{"formula": "AuSn", "sg": "P21/m", "xc": "PET-OMat-S (machine-learned potential)", "lowest optical-branch frequency at the BZ center (negative for an imaginary mode) [1/cm]": 31.30}
{"formula": "LiY2Ag", "sg": "P4/mmm", "xc": "PET-MAD-S 1.6 (machine-learned potential)", "C44 [GPa]": 25.47, "Voigt-Reuss-Hill Poisson ratio ν_VRH": 0.285, "longitudinal sound velocity vl (polycrystalline) [km/s]": 3.807, "shear sound speed (polycrystalline) [km/s]": 2.087, "Debye temperature from elastic constants [K]": 238.3}
{"formula": "Ag2Y2Se3S", "sg": "Cm, no. 8", "xc": "DFT (PBEsol)", "harmonic average of the effective mass of holes over crystal directions [m₀]": 0.387, "modulus of rigidity (Hill average) [GPa]": 21.16, "VRH Young's modulus [GPa]": 55.63, "max. Γ phonon freq. (computed cell) [1/cm]": 272.0, "excess enthalpy over a mechanical mixture of C2/m YAgS2 and C2/m YAgSe2 [meV atom⁻¹]": 4.160, "Voigt-Reuss-Hill Poisson ratio ν_VRH": 0.315}
{"formula": "ordered PbS0.2Te0.8", "sg": "C2/m, no. 12", "xc": "r2SCAN meta-GGA", "volume [Å^3/atom]": 33.1}
{"formula": "Ti2HfSiC4", "sg": "P3m1, no. 156", "xc": "HSE06 hybrid DFT", "calculated lowest direct band-gap energy E_dir [eV]": 1.626}
{"formula": "H3S2", "sg": "P1, no. 1", "xc": "rVV10", "calculated lowest direct band-gap energy E_dir [eV]": 3.427}
{"formula": "Ti2Mg2SrO7", "sg": "Imm2, no. 44", "case": "-3% uniaxial strain along [100]", "xc": "MACE-MPA-0 (machine-learned potential)", "volume [Å^3/atom]": 11.6}
{"formula": "Zr2LaBaO5", "sg": "P4/mmm, no. 123", "xc": "r2SCAN meta-GGA", "formation enthalpy [eV per atom]": -3.27}
{"formula": "RbZnGaBr6", "sg": "P312", "xc": "PET-OMAD-S (machine-learned potential)", "C44 [GPa]": 5.95, "Voigt-Reuss-Hill Poisson ratio ν_VRH": 0.321, "longitudinal sound velocity vl (polycrystalline) [km/s]": 2.540, "shear sound speed (polycrystalline) [km/s]": 1.305, "Debye temperature from elastic constants [K]": 136.2}
{"formula": "Ni4Pt2FeMn", "sg": "C222, no. 21", "xc": "r²SCAN+rVV10", "formation enthalpy [eV per atom]": -0.25}
{"formula": "NiBaO2", "sg": "Cmcm, no. 63", "case": "+2.4% shear strain between [001] and [010]", "xc": "r2SCAN meta-GGA", "E(ε) − E(0) [meV atom⁻¹]": 0.659, "shearing stress (τ) [GPa]": 0.558}
{"formula": "PtMoTi2", "sg": "Fm-3m, no. 225", "xc": "HSE06 hybrid DFT", "remark": "without LO-TO splitting", "maximum zone-center phonon frequency (no LO-TO splitting) [1/cm]": 275}
{"formula": "MoLa6O12", "sg": "R-3, no. 148", "xc": "MACE-MPA-0 (machine-learned potential)", "C44 [GPa]": 49.87, "Voigt-Reuss-Hill Poisson ratio ν_VRH": 0.323, "longitudinal sound velocity vl (polycrystalline) [km/s]": 5.469, "shear sound speed (polycrystalline) [km/s]": 2.798, "Debye temperature from elastic constants [K]": 368.5}
{"formula": "In5RuLa", "sg": "P4/mmm, no. 123", "xc": "PET-MAD-S 1.6 (machine-learned potential)", "bulk modulus K [GPa]": 67}
{"formula": "zincblende CdTe", "sg": "F-43m, no. 216", "case": "+4.5% uniaxial strain along [110], other dimensions held", "xc": "PET-OMat-S (machine-learned potential)", "E(ε) − E(0) [meV atom⁻¹]": 12.24, "σ (uniaxial, tension positive) [GPa]": 2.333}
{"formula": "PbCd3S4", "sg": "Cm", "xc": "PET-OMAD-S (machine-learned potential)", "bulk modulus K [GPa]": 38}